Computed values

With r2SCAN, by a search for non-collinear orders, we obtain for GdGa2 [P6/mmm] a net moment with spins free to turn of 0.00 μB per formula unit.
Calculations on NbKrF7 [P21/c] with r2SCAN+rVV10 yield a formation energy of -2.27 eV/atom.